chalcopyrite Ga0.5Al0.5P(110) surface, GaAlP2-terminated, with GaAlP2 beneath, from the bulk band edges by r2SCAN → E_vac − E_VBM 5.74 eV
MnSn4Te5(100) surface (I4, no. 79), SnTe-terminated, with MnTe beneath, from the bulk band edges by r²SCAN+rVV10 → E_vac − E_VBM 4.28 eV